Task: estimate the HISS result for a (010)-oriented film of Mg₂BN₂Br (approx. thickness 10 Å, Al instead of the outermost B).
Answer: theoretical electronic band gap 3.4 eV